Simulation summary

With HSE06, we obtain for Ba2HfZrF12 in C222, orthorhombic (ε_biax = +0.5% in the (100) plane) a calculated band gap E_g of 8.8 eV.
Calculations on HfNi4Li in F-43m with PBEsol yield a compression modulus of 170 GPa.